First-principles data

GGA-PBE run on Ti₂PbSnO₆ [#148] finished: bulk modulus = 90 GPa
MACE-MPA-0 (machine-learned potential) run on CuInGaO₄ [#74] finished: bulk modulus = 122 GPa
MACE-MPA-0 (machine-learned potential) run on ZrHfMoSi₆ [#3] finished: bulk modulus = 185 GPa
PET-OMAD-S+D3(BJ) (machine-learned potential) run on BaCl₂ [#164] finished: bulk modulus = 18 GPa [observed: BaCl2 (Pnma): bulk modulus = 47.2 GPa]
SevenNet-0 (machine-learned potential) run on ordered W₀.₆₂₅Mo₀.₃₇₅ [#3] finished: bulk modulus = 291 GPa
PET-OMat-S (machine-learned potential) run on InGa₂N₂Sb [#44] finished: bulk modulus = 78 GPa
GGA-PBE run on IrAl₃ [#187] finished: bulk modulus = 113 GPa
PET-MAD-S 1.6 (machine-learned potential) run on Na₅LiF₆ [#12] finished: bulk modulus = 55 GPa
PET-MAD-S 1.6+D3(BJ) (machine-learned potential) run on Rb₂BaZnF₆ [#123] finished: bulk modulus = 43 GPa
GGA-PBEsol run on GeSiAs₂O [#9] finished: bulk modulus = 29 GPa
PET-MAD-S 1.6 (machine-learned potential) run on CdHgZnTe₃ [#156] finished: bulk modulus = 41 GPa
MACE-MPA-0+D3(BJ) (machine-learned potential) run on ordered In₀.₇₅Ga₀.₂₅As₀.₅P₀.₅ [#115] finished: bulk modulus = 66 GPa
MACE-MPA-0 (machine-learned potential) run on ordered AlTa₀.₅Nb₀.₅O₄ [#12] finished: bulk modulus = 199 GPa
GGA-PBE run on cubic LiI finished: bulk modulus = 19 GPa [observed: bulk modulus = 18.8 GPa (NaCl type, mean cation polyhedral modulus, equals crystal's by symmetry)]
PET-OMat-S (machine-learned potential) run on CuAu-ordered Ga2AsP [P-4m2] finished: bulk modulus = 66 GPa
EAM (force field) run on CoPtNi2 [P2/m] finished: bulk modulus = 201 GPa
PET-MAD-S 1.6 (machine-learned potential) run on CdZnTe2 [I-42d] finished: bulk modulus = 42 GPa
PET-OMat-S (machine-learned potential) run on Ba₂HgCoO₄ [#123] finished: bulk modulus = 56 GPa
Stillinger-Weber (force field) run on ordered Cd₀.₅Zn₀.₅S₀.₇₅Se₀.₂₅ [#156] finished: bulk modulus = 71 GPa
PET-OMat-S+D3(BJ) (machine-learned potential) run on MoSeTe [#187] finished: bulk modulus = 55 GPa
MACE-MPA-0 (machine-learned potential) run on NbTi₃O₈ [#8] finished: bulk modulus = 150 GPa
r2SCAN meta-GGA run on stannite Cu₂ZnGeS₄ finished: bulk modulus = 83 GPa
GGA-PBEsol run on NaIrSi₃ [#107] finished: bulk modulus = 104 GPa
GGA-PBEsol run on Zn₆SeS₂Te₃ [#157] finished: bulk modulus = 59 GPa
GGA-PBE run on ordered W₀.₅Mo₀.₅N [#194] finished: bulk modulus = 368 GPa
SevenNet-0 (machine-learned potential) run on WZr2TiSi4 [Pm] finished: bulk modulus = 146 GPa
PET-MAD-S 1.6 (machine-learned potential) run on Li₃In [#225] finished: bulk modulus = 24 GPa
PET-OMat-S (machine-learned potential) run on PdNi₃Si₄ [#6] finished: bulk modulus = 158 GPa
PET-MAD-S 1.6 (machine-learned potential) run on TiSiC₂ [#186] finished: bulk modulus = 183 GPa
MACE-MPA-0 (machine-learned potential) run on ordered AgCaSb₀.₅As₀.₅ [#25] finished: bulk modulus = 40 GPa
GGA-PBE run on ordered Mg₀.₇₅Zn₀.₂₅O [#12] finished: bulk modulus = 150 GPa
GGA-PBEsol run on ScCu [#221], lattice parameters set to ScAg values finished: bulk modulus = 47 GPa